{"compound": "HfTi2Ni9", "space_group": "P4/mmm, tetragonal", "method": "DFT-r2SCAN", "density [g/cm^3]": 9.41, "energy of cohesion [eV atom⁻¹]": 5.25, "DOS at the Fermi level [per eV per atom]": 0.166}
{"compound": "Sr2AlRuO6", "space_group": "Fm-3m, cubic", "method": "DFT-r2SCAN", "density [g/cm^3]": 5.81, "decomposition energy (negative if stable) [meV atom⁻¹]": -40}
{"compound": "CuNiF6", "space_group": "R-3, rhombohedral", "method": "r2SCAN+rVV10", "density [g/cm^3]": 4.67, "decomposition energy (negative if stable) [meV atom⁻¹]": 19, "energy of cohesion [eV atom⁻¹]": 3.62, "DOS at the Fermi level [per eV per atom]": 0.33}
{"compound": "LiPdVO4", "space_group": "Imma, orthorhombic", "method": "r2SCAN+U", "density [g/cm^3]": 4.27, "decomposition energy (negative if stable) [meV atom⁻¹]": 89}
{"compound": "VN2F2", "space_group": "P4/mmm", "method": "r2SCAN+rVV10", "density [g/cm^3]": 2.42, "decomposition energy (negative if stable) [meV atom⁻¹]": 151, "energy of cohesion [eV atom⁻¹]": 5.08}
{"compound": "B6Se", "space_group": "R-3m", "method": "r2SCAN+rVV10", "density [g/cm^3]": 3.61, "decomposition energy (negative if stable) [meV atom⁻¹]": -9, "energy of cohesion [eV atom⁻¹]": 5.89}
{"compound": "Ta4B3C", "space_group": "Cmcm", "method": "DFT-PBE", "density [g/cm^3]": 13.99, "decomposition energy (negative if stable) [meV atom⁻¹]": 35, "energy of cohesion [eV atom⁻¹]": 8.12, "DOS at the Fermi level [per eV per atom]": 0.39}
{"compound": "Y2AcAg3O6", "space_group": "P63/mcm, hexagonal", "method": "DFT-r2SCAN", "density [g/cm^3]": 6.35, "energy of cohesion [eV atom⁻¹]": 5.52}
{"compound": "Li2CrMoO4", "space_group": "Imma, orthorhombic", "method": "r2SCAN+U", "density [g/cm^3]": 4.93}
{"compound": "Mn2TiO4", "space_group": "I-42d, tetragonal", "method": "r2SCAN+U", "density [g/cm^3]": 3.85, "decomposition energy (negative if stable) [meV atom⁻¹]": 65, "measured": "Mn2TiO4 (phase not stated): density 4.54 g/cm³"}
{"compound": "CaC2-III", "space_group": "C2/m, monoclinic", "method": "DFT-r2SCAN", "density [g/cm^3]": 2.20, "decomposition energy (negative if stable) [meV atom⁻¹]": 90, "energy of cohesion [eV atom⁻¹]": 5.91, "measured": "density 2.17 g/cm³ (III, X-ray density)"}
{"compound": "Be2VO4H", "space_group": "P-3m1, trigonal", "method": "r2SCAN+rVV10", "density [g/cm^3]": 3.70, "decomposition energy (negative if stable) [meV atom⁻¹]": 54, "energy of cohesion [eV atom⁻¹]": 5.82}
{"compound": "Li3BO3", "space_group": "R3, rhombohedral", "method": "DFT-r2SCAN", "density [g/cm^3]": 2.09, "energy of cohesion [eV atom⁻¹]": 5.13}
{"compound": "NiWN2", "space_group": "P63/mmc, hexagonal", "method": "DFT-r2SCAN", "density [g/cm^3]": 11.81, "energy of cohesion [eV atom⁻¹]": 5.81, "DOS at the Fermi level [per eV per atom]": 0.02}
{"compound": "Li2CrVO4", "space_group": "P4122", "method": "DFT-r2SCAN", "density [g/cm^3]": 4.33, "decomposition energy (negative if stable) [meV atom⁻¹]": 21, "energy of cohesion [eV atom⁻¹]": 5.32}
{"compound": "Pd2BeI", "space_group": "P4/nmm, tetragonal", "method": "r2SCAN+rVV10", "density [g/cm^3]": 7.75, "decomposition energy (negative if stable) [meV atom⁻¹]": 71, "energy of cohesion [eV atom⁻¹]": 3.94, "DOS at the Fermi level [per eV per atom]": 0.59}
{"compound": "K2NiH6", "space_group": "Fm-3m, cubic", "method": "DFT-r2SCAN", "density [g/cm^3]": 1.91, "decomposition energy (negative if stable) [meV atom⁻¹]": -57, "energy of cohesion [eV atom⁻¹]": 2.54}
{"compound": "PdPtF6", "space_group": "R-3", "method": "DFT-PBE", "density [g/cm^3]": 6.09, "decomposition energy (negative if stable) [meV atom⁻¹]": -68, "energy of cohesion [eV atom⁻¹]": 3.31}
{"compound": "BaSrHg2O4", "space_group": "C2/m", "method": "r2SCAN+rVV10", "density [g/cm^3]": 6.64, "decomposition energy (negative if stable) [meV atom⁻¹]": 6, "energy of cohesion [eV atom⁻¹]": 3.96}
{"compound": "CuNiS6", "space_group": "Pnn2, orthorhombic", "method": "r2SCAN+rVV10", "density [g/cm^3]": 3.87, "decomposition energy (negative if stable) [meV atom⁻¹]": 57, "energy of cohesion [eV atom⁻¹]": 3.63, "DOS at the Fermi level [per eV per atom]": 0.53}
{"compound": "Na2HgSnS4", "space_group": "Pc", "method": "DFT-PBE", "density [g/cm^3]": 3.63, "decomposition energy (negative if stable) [meV atom⁻¹]": 4, "energy of cohesion [eV atom⁻¹]": 2.90}
{"compound": "ScZnGa", "space_group": "P63mc", "method": "DFT-r2SCAN", "density [g/cm^3]": 5.74, "energy of cohesion [eV atom⁻¹]": 3.40, "DOS at the Fermi level [per eV per atom]": 0.15}
{"compound": "CsCuThTe3", "space_group": "Cmcm", "method": "r2SCAN+rVV10", "density [g/cm^3]": 6.25, "decomposition energy (negative if stable) [meV atom⁻¹]": -42, "energy of cohesion [eV atom⁻¹]": 4.32}
{"compound": "FeTa4Te4", "space_group": "Cccm, orthorhombic", "method": "r2SCAN+rVV10", "density [g/cm^3]": 8.29, "decomposition energy (negative if stable) [meV atom⁻¹]": 16, "energy of cohesion [eV atom⁻¹]": 5.73, "DOS at the Fermi level [per eV per atom]": 0.24}
{"compound": "K2V4O11", "space_group": "C2/m, monoclinic", "system": "spin-paired calculation", "method": "r2SCAN+U", "density [g/cm^3]": 1.94}
{"compound": "GdOF", "space_group": "P-62m, hexagonal", "method": "DFT-r2SCAN", "density [g/cm^3]": 8.40, "decomposition energy (negative if stable) [meV atom⁻¹]": 159, "energy of cohesion [eV atom⁻¹]": 6.53, "measured": "GdOF (phase not stated): density 7.67 g/cm³"}
{"compound": "Ca6Pd2Zn", "space_group": "P-62m, hexagonal", "method": "DFT-PBEsol", "density [g/cm^3]": 3.53, "DOS at the Fermi level [per eV per atom]": 0.71}
{"compound": "(CNCl)3(CCl4)", "space_group": "Pm", "method": "r2SCAN+D4", "density [g/cm^3]": 1.72}
{"compound": "ordered LiIn0.5Al0.5S2", "space_group": "Pc, monoclinic", "method": "DFT-r2SCAN", "density [g/cm^3]": 2.76, "decomposition energy (negative if stable) [meV atom⁻¹]": -1, "energy of cohesion [eV atom⁻¹]": 3.93}
{"compound": "CrWCl6F", "space_group": "P42/mmc", "method": "r2SCAN+U", "density [g/cm^3]": 3.53, "decomposition energy (negative if stable) [meV atom⁻¹]": 97}
{"compound": "α-Al2O3", "method": "DFT-PBE", "density [g/cm^3]": 3.87, "energy of cohesion [eV atom⁻¹]": 6.23, "measured": "density 4 g/cm³ (hexagonal), cohesive energy 6.38 eV per atom (rhombohedral, atomization enthalpy at 298 K, thermochemical cycle)"}
{"compound": "Li2CaEu2F8", "space_group": "I4/mmm, tetragonal", "method": "DFT-r2SCAN", "density [g/cm^3]": 5.15, "decomposition energy (negative if stable) [meV atom⁻¹]": 85, "energy of cohesion [eV atom⁻¹]": 5.04}